Within HSE, TaW3Mo3Al [R3, rhombohedral] is found to have a density of states within about 0.2 eV of the Fermi level of 0.645 states/eV per atom. Within GGA-PBEsol, PtCoO2 [R-3m] (at 15 GPa) is found to have a density of states within about 0.2 eV of the Fermi level of 0.154 states/eV per atom and a mean Fermi velocity of 6.823 10⁵ m/s. Within r2SCAN+SOC, VSn2Se4Te2 [C2/m, monoclinic] (in the VPt2Se4Te2 lattice) is found to have a density of states within about 0.2 eV of the Fermi level of 0.504 states/eV per atom, a largest spin moment on one atom of 1.882 μB and a largest orbital moment on one atom, in size of 0.054 μB. Within SOGGA11, Rh2AgCu3 [P4/mmm, tetragonal] (in the Rh2AgZn3 lattice) is found to have a density of states within about 0.2 eV of the Fermi level of 1.137 states/eV per atom, a spin polarisation near the Fermi level of -18.02 % and a largest spin moment on one atom of 0.586 μB. LuCo4Au [F-43m, cubic] was studied in mBEEF (remark: doubtful), where its density of states within about 0.2 eV of the Fermi level equals 1.091 states/eV per atom. BaAgZn2 [R-3m, rhombohedral] was studied in OFR2, where its density of states within about 0.2 eV of the Fermi level equals 0.666 states/eV per atom and its mean Fermi velocity equals 5.068 10⁵ m/s. Within BLYP, Pb2SiGe2 [Cm, monoclinic] (in the Sn2SiGe2 lattice) is found to have a density of states within about 0.2 eV of the Fermi level of 0.135 states/eV per atom. Within HSE, Mn2AlSi [P4/mmm, tetragonal] is found to have a density of states within about 0.2 eV of the Fermi level of 0.292 states/eV per atom, a spin polarisation near the Fermi level of -76.51 % and an elastic constant C44 of 59.00 GPa.